First-principles data

K2NiF4-type Ca₂O₄Si (space group I4/mmm, #139) was studied in DFT-r2SCAN, where its EST(h⁺) equals 0.42 eV and its depth of the hole polaron level equals 1.40 eV.

Na14LiCuSi16O16N16 (space group P1) was studied in DFT-r2SCAN, where its EST(h⁺) equals 2.03 eV and its depth of the hole polaron level equals 3.35 eV.

monoclinic CdF₁₁Mg₄Na₃O (space group Pm, #6) was studied in r2SCAN+rVV10, where its EST(h⁺) equals 1.61 eV and its depth of the hole polaron level equals 3.24 eV.

monoclinic C₇K₁₆N₁₄O₂Zn (space group C2/m, #12) was studied in r2SCAN+rVV10, where its EST(h⁺) equals 0.51 eV and its depth of the hole polaron level equals 1.23 eV.

Within DFT-r2SCAN, tetragonal Al₈BeO₁₆Zn₃ (space group P4̄m2, #115) is found to have an EST(h⁺) of 0.42 eV and a depth of the hole polaron level of 1.03 eV.

rhombohedral LiNO₃ (space group R3̄c, #167) was studied in DFT-r2SCAN, where its EST(h⁺) equals 0.96 eV and its depth of the hole polaron level equals 2.07 eV.

Within DFT-r2SCAN, beta-TaON (space group P21/c) is found to have an EST(h⁺) of 0.09 eV and a depth of the hole polaron level of 0.46 eV.

Within r2SCAN+rVV10, monoclinic As₂S₂Se (space group P2₁/c, #14) (remark: no self-trapped carrier was found) is found to have an EST(h⁺) of 0.00 eV.

Within DFT-r2SCAN, cubic Ba₂HfO₆Zr (space group Fm3̄m, #225) is found to have an EST(h⁺) of 0.35 eV and a depth of the hole polaron level of 1.30 eV.

Within DFT-r2SCAN, monoclinic Ca₉O₁₈Si₄ (space group P2₁/c, #14) is found to have an EST(h⁺) of 1.54 eV, a depth of the hole polaron level of 2.98 eV and an energy level above the VBM of a hole self-trapped on O of 2.98 eV.

trirutile LiO₆TaW was studied in DFT-r2SCAN, where its EST(h⁺) equals 0.32 eV and its depth of the hole polaron level equals 1.37 eV.

rock-salt OSr (space group Fm3̄m, #225) was studied in DFT-r2SCAN, where its EST(h⁺) equals 0.36 eV, its depth of the hole polaron level equals 1.32 eV and its energy level above the VBM of a hole self-trapped on O equals 1.32 eV.